Computed values

A C atom (bonded to H, O and 2 C) of intact adsorbed iPrOH on bare Pd(111) surface (adsorbed at an areal density of 0.95/nm²) was studied in r²SCAN ΔSCF on r²SCAN+rVV10 geometries (remark: not checked against measurements), where its core-level C 1s binding-energy shift (relative to C bonded to H, O and 2 C in gaseous iPrOH, after adding the adsorbate-free surface's work function) equals -0.65 eV, its initial-state part of the C 1s shift (relative to C bonded to H, O and 2 C in gaseous iPrOH, after adding the adsorbate-free surface's work function) equals 1.46 eV and its final-state (screening) part of the C 1s shift (relative to C bonded to H, O and 2 C in gaseous iPrOH, after adding the adsorbate-free surface's work function) equals -2.11 eV.
Within PBEsol ΔSCF on r²SCAN+rVV10 geometries, a C atom (in C12H33HfN4; bonded to 3 H and N; one of 4 alike) of reacted Hf(NEtMe)4 (turned into C12H33HfN4 (with H from the slab, on O)) on amorphous Al2O3 surface at a coverage of 7.2 OH per nm² (adsorbed at an areal density of 0.45/nm²) (remark: not checked against measurements; one small patch, and a learned potential made the glass; the surface is metastable, as it has a lower form; other products may be lower) is found to have a C 1s CLS referenced to C bonded to 3 H and N in free Hf(NMeEt)4, average of 4 like atoms of -0.21 eV.
Within PBEsol ΔSCF on r²SCAN+rVV10 geometries, a C atom (in C3H9Si; bonded to 3 H and Si; one of 3 alike) of the adsorbed product of the step SiMe3(NMe2) → SiMe3* + NMe2* on bare (010) face of beta-Ga2O3 (adsorbed at an areal density of 0.73/nm²) (remark: not checked against measurements; the surface is metastable, as it has a lower form; the product may have lower forms) is found to have an E_B(C 1s) − E_B(C 1s of C bonded to 3 H and one Si in SiMe3(NMe2) gas) of 0.18 eV.
Within PBEsol ΔSCF on r²SCAN+rVV10 geometries, a C atom (in C4H13N2OV; bonded to 3 H and N; one of 4 alike) of the adsorbed product of the step O-V(NMe2)3* + H2O → O-V(NMe2)2(OH)* + HNMe2 (earlier: V(NMe2)4 binds at O-H and loses NMe2 as HNMe2) on OH-terminated α-cristobalite SiO2(101) bearing 4.9 single Si–OH groups per square nanometer (adsorbed at an areal density of 0.61/nm²) (remark: not checked against measurements; the product may have lower forms) is found to have a ΔBE(C 1s) vs. gas-phase CH4 (reference C bonded to 4 H) of 0.34 eV.
A C atom (bonded to H and 2 C; one of 3 alike) of intact adsorbed pyridine on Ru(0001), with a quarter layer of O in hcp hollows (2×2) (coverage 0.99 per nm²) was studied in RPBE ΔSCF on r²SCAN+rVV10 geometries (remark: not checked against measurements), where its core-level C 1s binding-energy shift (relative to C bonded to H and 2 C in gaseous pyridine, a mean over 3 such atoms, after adding the adsorbate-free surface's work function) equals -1.02 eV.
Within HSE06 ΔSCF on r²SCAN+rVV10 geometries, a C atom (bonded to 3 H and C) of intact adsorbed EtOH on amorphous Ta2O5 with 4.7 OH per nm² (coverage 0.79 per nm²) (remark: not checked against measurements; one small patch, and a learned potential made the glass; the surface is metastable, as it has a lower form) is found to have a ΔBE(C 1s) relative to the C bonded to 3 H and C in gaseous C2H5OH of -0.77 eV.
Within HSE06 ΔSCF on r²SCAN+rVV10 geometries, a C atom (in C4H13N2Si; bonded to 2 H, N and C; one of 2 alike) of the adsorbed product of the step N-SiH2(NEt2)* + NH2 → N-SiH(NH2)(NEt2)* + H (earlier: SiH2(NEt2)2 binds at N-H and loses NEt2 as HNEt2) on β-Si3N4 (0001) facet functionalized with NH2 at 6.0/nm² and NH at 6.0/nm² (adsorbed at an areal density of 0.67/nm²) (remark: not checked against measurements; the product may have lower forms) is found to have a ΔE_B C 1s (ref. C bonded to 2 H, N and C in gaseous BDEAS) of -1.23 eV.
Within r²SCAN ΔSCF on r²SCAN+rVV10 geometries, a C atom (bonded to H and 3 F) of intact adsorbed CHF3 on fluorine-terminated m-HfO2(001) with a bridging F density of 7.6 nm⁻² (adsorbed at an areal density of 0.95/nm²) (remark: not checked against measurements; one of several forms of this termination; the surface is metastable, as it has a lower form; less sure, as electrons probably drifted into a level that the hole pulls down) is found to have a C 1s binding energy shift vs. gaseous CHF3 (reference C bonded to H and 3 F) of -0.85 eV and a final-state part of the C 1s XPS binding-energy shift relative to C bonded to H and 3 F in isolated CHF3 of -1.44 eV.
Within r²SCAN ΔSCF on r²SCAN+rVV10 geometries, a C atom (bonded to H, 2 C and Ru, and to Mo of the surface) of intact adsorbed RuCp2 on bare Mo(110) surface (adsorbed at an areal density of 0.89/nm²) (remark: not checked against measurements; partly dissociated, with a bond stretched by over 18%) is found to have a work-function-corrected C 1s BE shift (adsorbate-free surface Φ added) relative to C bonded to H, 2 C and Ru in gas-phase Ru(C5H5)2 of -1.10 eV, an initial-state part of the C 1s shift (relative to C bonded to H, 2 C and Ru in gaseous RuCp2, after adding the adsorbate-free surface's work function) of 1.51 eV and a final-state (screening) part of the C 1s shift (relative to C bonded to H, 2 C and Ru in gaseous RuCp2, after adding the adsorbate-free surface's work function) of -2.61 eV.
Within r²SCAN ΔSCF on r²SCAN+rVV10 geometries, a C atom (in C2H5Zn; bonded to 3 H and C) of the adsorbed product of the step O-H* + ZnEt2 → O-ZnEt* + C2H6 on TiN(111) with a complete O monolayer at the would-be N positions and 1/3 ML of H bound to O (adsorbed at an areal density of 1.08/nm²) (remark: not checked against measurements; an idealized termination; the product may have lower forms; the hole is probably overscreened in this small cell) is found to have a C 1s core-level shift vs. C bonded to 3 H and C in gaseous DEZ (adsorbate-free surface work function added) of -1.20 eV and a final-state (screening) part of the C 1s shift (relative to C bonded to 3 H and C in gaseous ZnEt2, after adding the adsorbate-free surface's work function) of -1.21 eV.
A C atom (in C3H9AlN; bonded to 3 H and N; one of 3 alike) of reacted AlH3(NMe3) (split into C3H11AlN (on Ir and O) and H (on Ir)) on Ir(111)-(2×2) with 0.25 ML of O in fcc sites (adsorbed at an areal density of 0.98/nm²) was studied in r²SCAN ΔSCF on r²SCAN+rVV10 geometries (remark: not checked against measurements; other products may be lower; the hole is probably overscreened in this small cell), where its core-level C 1s binding-energy shift (relative to C bonded to 3 H and N in gaseous AlH3(NMe3), after adding the adsorbate-free surface's work function) equals 0.52 eV and its final-state (screening) part of the C 1s shift (relative to C bonded to 3 H and N in gaseous AlH3(NMe3), after adding the adsorbate-free surface's work function) equals -1.43 eV.
Within r²SCAN ΔSCF on r²SCAN+rVV10 geometries, a C atom (in C4H9S; bonded to 3 H and C) of reacted BuSH (split into C4H9S (on Si) and H (on Si)) on pristine (010) facet of Pnma NiSi (smallest lattice constant b) (adsorbed at an areal density of 0.89/nm²) (remark: not checked against measurements; the thin slab distorts; the surface is metastable, as it has a lower form; other products may be lower; the hole is probably overscreened in this small cell) is found to have a core-level C 1s binding-energy shift (relative to C bonded to 3 H and C in gaseous BuSH, after adding the adsorbate-free surface's work function) of -0.86 eV and a final-state (screening) part of the C 1s shift (relative to C bonded to 3 H and C in gaseous BuSH, after adding the adsorbate-free surface's work function) of -1.27 eV.
A C atom (in C5H5; bonded to 2 H and 2 C) of reacted MgCp2 (turned into C10H10ClMg (with Cl from the slab, on Cl and Si)) on Si0.5Ge0.5(100)-(2×1), with one Cl on each dimer atom (coverage 0.82 per nm²) was studied in r²SCAN ΔSCF on r²SCAN+rVV10 geometries (remark: not checked against measurements; one random arrangement of the alloy; other products may be lower), where its C 1s XPS chemical shift vs. C bonded to H, 2 C and Mg in gaseous Cp2Mg equals 0.31 eV, its initial-state component of the C 1s core-level binding energy shift, referenced to C bonded to H, 2 C and Mg in isolated gas-phase MgCp2 equals 1.49 eV and its final-state effect on the C 1s BE shift, referenced to C bonded to H, 2 C and Mg in the gas-phase MgCp2 molecule equals -1.18 eV.
A C atom (bonded to 4 Si at 1.85 to 1.94 Å; 2.9 Å from the defect's centre; 0.7 Å into the 4H-SiC from the interface) at an O vacancy (charge 0; 2.2 Å into the amorphous SiO2 from the interface) in a stack of 4H-SiC(11-20)/SiO2 interface structure was studied in PBEsol ΔSCF on HSE06 geometries (remark: atoms' shifts narrowly missed their lab check; one small model of the interface), where its ΔBE (C 1s, same atom, with defect minus without) equals -0.02 eV, its initial-state contribution to the C 1s core-level shift relative to the same atom without the defect equals 0.11 eV and its final-state relaxation contribution to the C 1s BE shift vs. the same atom with no defect equals -0.13 eV.
A C atom (in C11H19O2; bonded to 3 H and C; one of 6 alike) of reacted 2,2,6,6-tetramethyl-3,5-heptanedione (enol) (split into C11H19O2 (on Cu) and H (on O)) on bare Cu2O(111) (coverage 0.81 per nm²) was studied in r²SCAN ΔSCF on r²SCAN+rVV10 geometries (remark: not checked against measurements; another termination may be more stable; the surface is metastable, as it has a lower form; includes a rearrangement of the slab; other products may be lower), where its core-level C 1s binding-energy shift (relative to C bonded to 3 H and C in gaseous Hthd, a mean over 6 such atoms) equals -0.65 eV, its initial-state part of the C 1s shift (relative to C bonded to 3 H and C in gaseous Hthd, a mean over 6 such atoms) equals 0.86 eV and its final-state (screening) part of the C 1s shift (relative to C bonded to 3 H and C in gaseous Hthd, a mean over 6 such atoms) equals -1.51 eV.
Within PBEsol ΔSCF on r²SCAN+rVV10 geometries, a C atom (in C2H7O3Ti; bonded to 3 H and O; one of 2 alike) of the adsorbed product of the step O-Ti(OMe)3* + H2O → O-Ti(OH)(OMe)2* + MeOH (earlier: Ti(OMe)4 monomer binds at O-H and loses OMe as MeOH) on hydroxylated anatase TiO2(001), with 4.7 terminal OH per nm² (coverage 0.78 per nm²) (remark: not checked against measurements; the real surface's full reconstruction is left out; the product may have lower forms) is found to have a core-level C 1s binding-energy shift (relative to C bonded to 3 H and O in gaseous Ti(OMe)4) of -0.37 eV.